DFT results

ZnSn₄(001) (Ccce), 9.8 Å film | WC | work function 4.1 eV
Mg₂Pt₅As₂ (P4/mmm) | hybrid DFT (HSE06) | density of states within about 0.4 eV of the Fermi level 0.230 states/eV per atom